Computed values

PET-MAD-S 1.6 (machine-learned potential) predicts that BeZnTeSe (Cc, No. 9) has a volume per atom of 22.5 Å3/atom.
DFT (PBEsol) predicts that ordered RbNaS₀.₅Te₀.₅ (P4mm, No. 99) has a volume per atom of 31.8 Å3/atom.
DFT (PBEsol) gives Sr₂RhAg (P4/mmm, No. 123) a volume per atom of 25.1 Å3/atom.
DFT-LDA gives MgCd3Te3Se (Pm) a volume per atom of 31.6 Å3/atom.